{"compound": "Si bulk diffusion in Mo (bcc)", "method": "RPBE", "remark": "the same calculation in r2SCAN missed its lab check", "migration energy of the Si–vacancy pair on Mo sites [eV]": 1.19}